Computed values

[DFT-r2SCAN] Zr5Si3N (space group P63/mcm): electronic density of states near the Fermi level (within about 0.4 eV) = 0.410 states/eV per atom
[DFT-r2SCAN] Sr3NiAg (space group P-1), Ag_i^0, 30 atoms/cell: electronic density of states near the Fermi level (within about 0.4 eV) = 0.786 states/eV per atom
[mBEEF] Mg2Fe3P (space group R-3m), neutral Fe vacancy, 24-atom cell (remark: not the ground state): electronic density of states near the Fermi level (within about 0.4 eV) = 0.601 states/eV per atom, spin polarisation near the Fermi level = -34.15 %, net spin magnetisation per cell = 23.38 μ_B, highest spin magnetic moment among all atomic sites = 2.326 μ_B
[DFT-PBEsol] La2Ru3CoGa4 (space group C222) (remark: doubtful: the average over energy may be far from the value at the Fermi level itself, and can even change the other way): electronic density of states near the Fermi level (within about 0.4 eV) = 0.736 states/eV per atom
[BEEF-vdW] Ru3Pd4 (space group C2/m): electronic density of states near the Fermi level (within about 0.4 eV) = 1.344 states/eV per atom
[DFT-r2SCAN] PtSbSe (space group Pmn21) (remark: doubtful: the average over energy may be far from the value at the Fermi level itself, and can even change the other way): electronic density of states near the Fermi level (within about 0.4 eV) = 0.432 states/eV per atom
[DFT-r2SCAN] Ti4SnC2P (space group P-6m2), W_Ti (site 2 of 2), 1/16 substitution: electronic density of states near the Fermi level (within about 0.4 eV) = 0.361 states/eV per atom
[HSE03] fluorite-type PtSn2 (space group Fm-3m), Fe_Pt, 1/8 substitution (remark: doubtful): electronic density of states near the Fermi level (within about 0.4 eV) = 0.249 states/eV per atom